Simulation summary

Calculations on MgAs$_2$O$_6$ (space group #193) (at 300 K) with r2SCAN meta-GGA yield a third- to second-order force ratio F$_3$/F$_2$ in percent at classical thermal displacements of 11, a Γ$_{4ph}$ as a percentage of Γ$_{total}$ for heat-carrying phonons of 7 and a wave-like tunneling share of κ$_L$ in percent of 3.

With r2SCAN+U+rVV10, we obtain for Co3MnO8 (space group R-3m) (at 300 K) a third- to second-order force ratio F$_3$/F$_2$ in percent at classical thermal displacements of 12, a Γ$_{4ph}$ as a percentage of Γ$_{total}$ for heat-carrying phonons of 4 and a wave-like tunneling share of κ$_L$ in percent of 1.

With r2SCAN meta-GGA, we obtain for CuFe$_2$InSe$_4$ (space group #121) (at 300 K) a third- to second-order force ratio F$_3$/F$_2$ in percent at classical thermal displacements of 23, a Γ$_{4ph}$ as a percentage of Γ$_{total}$ for heat-carrying phonons of 18 and a wave-like tunneling share of κ$_L$ in percent of 2.

With r2SCAN+U, we obtain for CrSnMoO$_6$ (space group #102) (at 300 K) a third- to second-order force ratio F$_3$/F$_2$ in percent at classical thermal displacements of 14, a Γ$_{4ph}$ as a percentage of Γ$_{total}$ for heat-carrying phonons of 3 and a wave-like tunneling share of κ$_L$ in percent of 1.

Calculations on SrMoSbO$_6$ (space group #163) (at 300 K) with r2SCAN+U yield a third- to second-order force ratio F$_3$/F$_2$ in percent at classical thermal displacements of 15, a Γ$_{4ph}$ as a percentage of Γ$_{total}$ for heat-carrying phonons of 4 and a wave-like tunneling share of κ$_L$ in percent of 11.

With r2SCAN meta-GGA, we obtain for La$_2$ScAlO$_6$ (space group #14) (at 600 K) a third- to second-order force ratio F$_3$/F$_2$ in percent at classical thermal displacements of 17, a Γ$_{4ph}$ as a percentage of Γ$_{total}$ for heat-carrying phonons of 13 and a wave-like tunneling share of κ$_L$ in percent of 31.

With r2SCAN+rVV10, we obtain for AuAsSe (space group #29) (at 300 K) a third- to second-order force ratio F$_3$/F$_2$ in percent at classical thermal displacements of 17, a Γ$_{4ph}$ as a percentage of Γ$_{total}$ for heat-carrying phonons of 10 and a wave-like tunneling share of κ$_L$ in percent of 1.

With r2SCAN meta-GGA, we obtain for delta-TaNi$_3$ (at 600 K) a third- to second-order force ratio F$_3$/F$_2$ in percent at classical thermal displacements of 19, a Γ$_{4ph}$ as a percentage of Γ$_{total}$ for heat-carrying phonons of 8 and a wave-like tunneling share of κ$_L$ in percent of 5.